Q: What does DFT (r2SCAN) give for Fe migration by the vacancy mechanism in TiSi2 (Cmcm) (on Ti's site, paired with a vacancy of Ti, axes a < c < b) (remark: not checked against measurements; an upper bound; activation energies built on it missed their lab check)?
A: The migration barrier (along [100]) is 4.25 eV, the upper bound on the migration barrier (within the (010) plane) is 4.71 eV and the top of the highest hop in which the guest moves (above the lowest guest-vacancy pair) is 2.82 eV.

Task: estimate the rev-vdW-DF2 result for the band of the symmetric Si-C stretch of CH3 bonded to Si (mixed with the Al-O stretch of O bonded to three Al and Si; one mode per cell) at the reacting site after the step SiMe3Cl → SiMe3* + Cl* on clean alpha-Al$_2$O$_3$ (0001) (computational cell 1.4 nm² in area) (remark: other bonds also changed, which the equation doesn't show; the product may have lower forms).
Answer: mean length of the stretching bonds 1.894 Å

Q: What does HSE06-D3(BJ)//r2SCAN+rVV10 give for the reaction Si-H* + AlH3(NMe3) → Si-AlH2(NMe3)* + H2 (ligand exchange on a hydrogen-ended surface) on dimerized silicon (100)-(2×1) with one Si–H bond per dimer atom (simulation box cross-sectional area: 1.18 nm2) (remark: its k-points omit Γ, so the gap may be too wide)?
A: The lowest unoccupied level of the slab (after the step, with any gaseous product gone, relative to vacuum) is -2.40 eV.

Task: estimate the HSE06-D3(BJ)//r2SCAN+rVV10 with a CCSD(T) cluster correction result for the etch step (*O)3SiCl + Cl2(g) → (*O)2SiCl2 + *OCl (Cl2 breaking the Si-O back bond) on α-cristobalite SiO$_2$(101) with a surface Cl concentration of 4.9 × 10¹⁴ atoms/cm² (simulation box with 1.63 nm² in-plane area) (remark: not checked against measurements).
Answer: adsorption energy before reaction (negative if bound) -0.26 eV and reaction energy (from the separated reactants to the product) 2.34 eV